Computed values

compound & system & functional & remark & dopant solution energy (source: rutile GeO$_2$, sink: monoclinic ZrO$_2$) [eV per Ge] & magnitude of the dopant-induced change in the vacuum potential step across the slab [eV] \\
\hline
a free-standing (111) film of 6 cation layers cut from monoclinic (P21/c) ZrO2 & bare, doped with 1 Ge for Zr per 49 Å² cell, dopants in the middle layers & r2SCAN+rVV10 & not checked against measurements & 1.120 & 0.21 \\